CH3CH2C* dissociation to CH3CHC* + H* at the (10-11) surface of ruthenium by harmonic transition-state theory on rev-vdW-DF2 (remark: this method missed its lab check on barriers) => log₁₀ of the forward rate constant kf (s⁻¹) at 200 °C 8.5, log₁₀ of the forward rate constant kf (s⁻¹) at 300 °C 9.3, log₁₀ of the forward rate constant kf (s⁻¹) at 400 °C 9.8, base-10 logarithm of the per-site reverse rate constant in s⁻¹ at 300 °C and unit coverages 8.1